Calculated properties

1. InGaZnO$_4$ in the amorphous phase, Ga atom (with a share of the trapped electrons; neighbours O at 1.87, 1.88 and 1.98 Å; nearest metal Ga at 2.53 Å; 1.46 Å from the defect) at an O vacancy (charge 0; the missing O was bonded to 2 Ga and 1 Zn; nearest metals Ga at 1.4 Å, Ga at 1.5 Å, Zn at 2.8 Å, In at 2.9 Å and In at 3.4 Å): r²SCAN ΔSCF (remark: not checked against measurements; a learned potential made the glass; includes a lasting rearrangement of the glass) Ga 2p chemical shift in binding energy, referenced to the average of all Ga sites in the defect-free film -0.43 eV